Simulation summary

According to PBEsol, the (001) facet of monoclinic Zr4N5 (space group C2/m) (13.6 Å film) has a theoretical band gap of 0.0 eV. At the r2SCAN+SOC level, neutral antisite Se on the S sublattice (site 2 of 3) in a sheet of WNbS3Se (36-atom cell) shows a density of states within about 0.4 eV of the Fermi level of 0.406 states/eV per atom. According to MACE-MPA-0 (machine-learned potential), Ta3NbP8 (space group P1) has a transverse speed of sound in a polycrystal of 3.135 km/s and an elastic Debye temperature of 413.4 K. According to LDA, a Ge-for-As substitution (site 1 of 2) in tetragonal AgBa8As5 (space group I-4) (20% Ge) has a net spin moment of the cell of 0.995 μB. At the r²SCAN level, the (010) facet of monoclinic Bi3Sn2Au4 (space group C2/m) (6.3 Å film) shows a surface energy of 0.6 J/m2. According to HSE06, Fe substituting for Co (site 1 of 4) in Co4Si5 (space group P21/m) (1 in 16) has a density of states within about 0.4 eV of the Fermi level of 0.150 states/eV per atom. According to DD-r2SCANH, rhombohedral Ru2CaBaO8 (space group R-3) has a theoretical widest gap near the Fermi level of 3.558 eV, a theoretical gap between filled and empty levels of 3.558 eV and a largest spin moment on one atom of 0.992 μB. At the LDA level, an atomically thin sheet of monoclinic SnSSe (space group C2/c) (2 layers) shows an ionization energy of 6.5 eV. According to BLYP, a neutral Ba self-interstitial in trigonal V2ScBaO8 (space group P-3m1) (36-atom cell) has a density of states within about 0.4 eV of the Fermi level of 0.531 states/eV per atom, a spin polarisation near the Fermi level of -8.18 %, a net spin moment of the cell of 0.640 μB and a largest spin moment on one atom of 0.077 μB. At the TASK level, the (0001) facet of hexagonal BeO (space group P63/m) (8.3 Å film) shows an ionization energy of 7.7 eV. According to HSE06, a (010) thin film of CuHf2Ge (about 8 Å thick (on the ordered crystal's own axes), with Ni for the outermost Cu) has a work function of 3.8 eV. According to BEEF-vdW, the (001) facet of monoclinic Ti4C2O (space group C2/m) (13.9 Å film) has a density of states within about 0.2 eV of the Fermi level of 0.605 states/eV per atom.